Computed values

- dissociation of adsorbed MoO₂(NH)Cl into adsorbed MoO₂(NH) and Cl on Mo/N-terminated β-Mo₂N(001): rev-vdW-DF2 (remark: the program warned about an electronic state) Mo-Cl distance in the transition state (breaking bond) 3.35 Å, magnitude of the transition state's imaginary frequency (rigid slab) 79 cm-1, net Bader charge on the adsorbate in the transition state -1.83 e, zero-point correction to the forward barrier -0.02 eV
- the reaction MoOCl4* → MoOCl3* + Cl* on Mo(110) precovered with 10.7 O per nm², 1.12 nm² cell: rev-vdW-DF2 (remark: the layer has a lower arrangement that the search missed; the barrier may be far too high, as the path may not begin at the reactant's lowest pose; the layer rearranges into a higher form than its reference, and a lower one may exist; a lower path, on which other bonds change too, may exist) Mo-Cl distance in the transition state (breaking bond) 2.95 Å, magnitude of the transition state's imaginary frequency (rigid slab) 77 cm-1, net Bader charge on the adsorbate in the transition state -1.24 e, zero-point correction to the forward barrier -0.01 eV